First-principles data

1. α-Al$_2$O$_3$, point defect $\mathrm{Au_{i}}$, charge 0, spin 1/2, about C1 symmetry, nucleus: Al with 5 O at 1.77 to 1.99 Å, 2.41 Å from the atom with the most spin: PBEsol on HSE06 geometries (remark: this charge is never the stable one) Voronoi spin population of the atom 0.032 electrons
2. zinc-blende GaP in F$\bar{4}$3m, $\mathrm{Si_{Ga}}$-$\mathrm{H_{i}}$, charge +1, spin 1/2, about C3v symmetry, nucleus: Si with 1 H at 1.63 Å and 3 P at 2.24 Å, part of the defect, 3.25 Å from the atom with the most spin: r2SCAN on HSE06 geometries (remark: this charge is never the stable one) Voronoi spin population of the atom 0.220 electrons
3. monoclinic HfO2 in P21/c, Sr on Hf's site, charge -1, spin 1/2, about C1 symmetry, nucleus: Hf with 7 O at 2.03 to 2.28 Å, 3.89 Å from the atom with the most spin: r2SCAN on HSE06 geometries (remark: this charge is never the stable one) Voronoi spin population of the atom 0.006 electrons
4. diamond cubic Si in Fd$\bar{3}$m, point defect $\mathrm{Cu_{i}}$, charge 0, spin 1/2, about Td symmetry, nucleus: Si with 4 Si at 2.36 Å, 4.69 Å from the atom with the most spin, mean of 4 alike: r2SCAN on HSE06 geometries (remark: probably depends on the cell's size) Voronoi spin population of the atom 0.004 electrons
5. 4H-SiC in P63mc, S on C's site next to a vacancy of Si, 4H polytype, charge +1, spin 3/2, on the hexagonal site of Si and the quasi-cubic site of C, about Cs symmetry, nucleus: Si with 4 C at 1.85 to 1.90 Å, 1.85 Å from the atom with the most spin, mean of 2 alike: PBEsol on HSE06 geometries (remark: a state with opposed spins is lower; the ground state is unsure) Voronoi spin population of the atom 0.016 electrons
6. hexagonal La2O3 in P-3m1, Y on La's site, charge -1, spin 1/2, about Cs symmetry, nucleus: Y with 7 O at 2.22 to 2.95 Å, part of the defect, 5.22 Å from the atom with the most spin: r2SCAN on HSE06 geometries (remark: the defect's images may have set the spin's place) Voronoi spin population of the atom 0.058 electrons
7. wurtzite AlN in P63mc, Ir on Al's site, charge +1, spin 1/2, about C1 symmetry, nucleus: Ir with 4 N at 1.97 to 2.06 Å, part of the defect and with the most spin: DD-PBE0 on HSE06 geometries Voronoi spin population of the atom 0.569 electrons
8. zinc-blende SiGe, point defect $\mathrm{Ag_{Si}}$, an ordered alloy, charge +1, spin 1, about Cs symmetry, nucleus: Ag with 4 Ge at 2.52 to 2.58 Å, part of the defect, 2.52 Å from the atom with the most spin: HSE Voronoi spin population of the atom 0.282 electrons, PAW-sphere s spin population of the atom -0.003 electrons, PAW-sphere p spin population of the atom 0.047 electrons, integrated d spin density inside the atomic PAW sphere 0.047 electrons
9. m-ZrO$_2$, $\mathrm{Ge_{Zr}}$-$\mathrm{Nb_{Zr}}$, charge -2, spin 1/2, about C1 symmetry, nucleus: Zr with 7 O at 2.05 to 2.28 Å, 3.42 Å from the atom with the most spin: PBEsol on HSE06 geometries Voronoi spin population of the atom 0.015 electrons
10. cubic In$_2$O$_3$, $\mathrm{Ga_{In}}$-$\mathrm{Zn_{In}}$, charge 0, spin 1/2, on the In site with 6 O at a mean 2.18 Å and the In site with 6 O at a mean 2.19 Å, about C1 symmetry, nucleus: In with 6 O at 2.13 to 2.27 Å, 4.83 Å from the atom with the most spin: HSE (remark: a lower, rearranged state exists) Voronoi spin population of the atom 0.000 electrons, PAW-sphere s spin population of the atom -0.001 electrons, integrated d spin density inside the atomic PAW sphere 0.001 electrons
11. HfZrO$_4$ in Pc, point defect $\mathrm{W_{Hf}}$, polar orthorhombic phase, Hf and Zr in alternate (001) planes, charge +1, spin 1/2, about C1 symmetry, nucleus: W with 7 O at 1.93 to 2.21 Å, part of the defect and with the most spin: r2SCAN on HSE06 geometries Voronoi spin population of the atom 0.732 electrons
12. beta-Si3N4 in P63/m, Ir on Si's site, charge 0, spin 1/2, about Cs symmetry, nucleus: Si with 4 N at 1.71 to 1.72 Å, 3.14 Å from the atom with the most spin: PBEsol on HSE06 geometries Voronoi spin population of the atom 0.008 electrons
13. zinc-blende GaAs in F-43m, Ga on As's site next to Ga on As's site, charge 0, spin 1, about Cs symmetry, nucleus: Ga with 3 As at 2.44 to 2.45 Å and 1 Ga at 2.57 Å, 2.57 Å from the atom with the most spin, mean of 2 alike: HSE (remark: the ground state is unsure) Voronoi spin population of the atom 0.222 electrons, PAW-sphere s spin population of the atom 0.025 electrons, PAW-sphere p spin population of the atom 0.164 electrons, integrated d spin density inside the atomic PAW sphere 0.013 electrons